| formula | space group | system | theory | remark | result |
|---|---|---|---|---|---|
| NiNbP2 | Pnma, no. 62 | r2SCAN cell and atomic positions, with c > a > b | r²SCAN | - | ballistic conductance per area (across the (001) plane) 0.256 ×10¹⁵ S/m²; ballistic conductance per area (across the (100) plane) 0.306 ×10¹⁵ S/m²; ballistic conductance per area (across the (010) plane) 0.286 ×10¹⁵ S/m²; ballistic conductance per area (across the (110) plane) 0.302 ×10¹⁵ S/m²; ballistic conductance per area (across the (101) plane) 0.307 ×10¹⁵ S/m²; ballistic conductance per area (across the (011) plane) 0.283 ×10¹⁵ S/m² |
| H interstitial in amorphous In-Ga-O (In:Ga = 1:5) | - | E_F at the CBM, referenced to ½H2 | HISS | a learned potential made the glass; not checked against measurements | standard deviation over samples of the formation energy at the most stable site (charge +1) 0.22 eV; standard deviation over samples of the formation energy at the most stable site (charge -1, counting only the hydride at -1) 0.22 eV |
| Mo (molybdenum) | Im-3m, no. 229 | kink in the [001]-oriented step on the (110) surface, non-reconstructed (10 5 -1) vicinal slab, 7.8 Å kink separation, 6.6 Å terrace width, mean for 13-coordinate molybdenum atoms counting bonds up to 3.25 Å | GGA-PBEsol | - | outward displacement from the bulk site (normal to the vicinal surface) 0.03 Å; mean change in its bond lengths from the bulk -0.5 %; centre of its occupied d states (relative to the Fermi level) -2.87 eV |
| hydroxylated (101) surface of α-cristobalite SiO2, 4.9 OH nm⁻², all single silanols | - | reaction O-H* + SiMe3(NC4H8) → O-SiMe3* + pyrrolidine (first ligand exchange), in-plane supercell area 1.63 nm² | HSE06-D3(BJ)//r2SCAN+rVV10 | not checked against measurements; includes a rearrangement after desorption; the by-product is still bonded | desorption energy of the gaseous product -0.32 eV |
| F_O in amorphous In-Ga-Zn-O (In:Ga:Zn = 1:1:2) | - | on O site, pre-defect bond distances 1.97 Å to Zn and 2.12/2.17/2.30 Å to In | HSE | a learned potential made the glass; not checked against measurements; one site in one model | reaction energy of filling the O vacancy (negative if favourable) (from ½F2, charge 0 when empty and +1 when filled, Fermi level at the conduction band minimum) -3.89 eV; reaction energy of filling the O vacancy (negative if favourable) (from ½F2, charge +2 when empty and +1 when filled, Fermi level at the conduction band minimum) -3.73 eV |
| EtCp* + O* → cyclo[C(CHCH3)CHCHCHCH]* + OH* on Ru(10-11) | - | - | r2SCAN+rVV10//rev-vdW-DF2 | the same calculation in rev-vdW-DF2 missed its lab check | activation barrier from the separately adsorbed reactants 1.29 eV |
| the gas-phase dissociative electron attachment e⁻ + CH2FCH2 → C2H4 + F⁻ | - | parent molecule: 2-fluoroethyl radical | CCSD(T)//ωB97X-D3(BJ) | not checked against measurements | thermochemical threshold energy at 0 K -1.41 eV |
| CsCl-type NiAl Σ3 (112)[1-10] symmetric tilt boundary with interstitial N | - | number of solute atoms per unit GB area = 4.98 nm⁻² | PBEsol + Landauer transport | the same calculation in r2SCAN missed its lab check on pure metals' clean boundaries | specific resistance added to the clean boundary's 0.645 fΩ m²; specific resistance 0.925 fΩ m²; mean electron reflection probability 49.3 %; Landauer conductance per area 0.5326 ×10¹⁵ S/m² |
| W (wolfram) | Im-3m, no. 229 | substitutional Mn on the W site at the 1/2⟨111⟩ screw dislocation, b = 1/2⟨111⟩, ξ ∥ ⟨111⟩, defect repeated periodically every 8.2 Å along the line | GGA-PBEsol | the same calculation in r2SCAN missed its lab check | binding energy to the dislocation (positive if they attract) 0.51 eV |
| an isolated pair of neutral C and Tc atoms | - | lowest electronic state found, spin-unrestricted | scalar-relativistic r2SCAN | - | net number of unpaired spins (0.15 Å apart) 1; net number of unpaired spins (0.2 Å apart) 1; net number of unpaired spins (0.25 Å apart) 1; net number of unpaired spins (0.3 Å apart) 1; net number of unpaired spins (0.35 Å apart) 1; net number of unpaired spins (0.4 Å apart) 1 |
| gas-phase reaction SnH3(OtBu) → SnH2 + tBuOH | - | - | CCSD(T)//PBE0-D3(BJ) | not checked against measurements | reaction enthalpy at 298 K 88.8 kJ/mol |
| amorphous HfO2 (6.7 F nm⁻²) | - | reaction Hf* + 4 F* + 4 SiCl4(g) → Hf vacancy + HfCl4(g) + 4 SiFCl3(g) at a top Hf atom (originally bonded to 5 F and 1 O), 1.19 nm² slab cell | ωB97M-V//r2SCAN+rVV10 | r2SCAN+rVV10 missed its lab check on which materials etch; one patch of a glass that a learned potential made; the surface is metastable, as it has a lower form | overall reaction energy per atom removed 3.16 eV |